Computed values

20 µm of 3C-AlGa3N4, doped to 2e15 cm⁻³ / PBE bands corrected to HSE06 with PBE electron-phonon scattering, in an energy-diffusion equation / field at which the electron ionization coefficient α equals 10⁴ cm⁻¹: 3.56 MV/cm
20 µm of 3C-SiC, doped to 4e15 cm⁻³ / PBE bands corrected to HSE06 with PBE electron-phonon scattering, in an energy-diffusion equation / field at which the electron ionization coefficient α equals 10⁴ cm⁻¹: 1.27 MV/cm